Simulation summary

crystal  space group  method  static permittivity
Ca5SeS4  C2/m  r2SCAN meta-GGA  10.9
half-Heusler TiNiGe  F-43m  r2SCAN meta-GGA  26.3
orthorhombic BaCaZnP2  Cmc21  r2SCAN and r2SCAN+rVV10  17.1
hexagonal W2MoTe2Se4  P-6m2  r2SCAN and r2SCAN+rVV10  13.2
NaCu(IO3)3  P-1  r2SCAN and HSE06  9.3
PdSeS  P212121  r2SCAN and r2SCAN+rVV10  14.1
β-Na3SbS4  -  r2SCAN meta-GGA  14.6
wurtzite-stannite Cu2MgSiSe4  -  r2SCAN meta-GGA  9.0
Ni2Te3O8  C2/c  r2SCAN+U and PBEsol+U  15.8
orthorhombic CaZr2IrO8  Cmmm  r2SCAN and HSE06  28.3
orthorhombic CaMg2MoN4  Pmn21  r2SCAN meta-GGA  10.2
monoclinic La2HfO5  C2/c  r2SCAN meta-GGA  23.8
orthorhombic Mg2MnSe3  Imm2  r2SCAN+rVV10 and HSE06  7.0
rhombohedral Cu4SnP10  R3m  r2SCAN meta-GGA  16.0
monoclinic Li2C5O5·2H2O  C2/c  r2SCAN and r2SCAN+rVV10  6.2
monoclinic C12H10MnN2O6  C2/c  r2SCAN+rVV10 and HSE06  4.4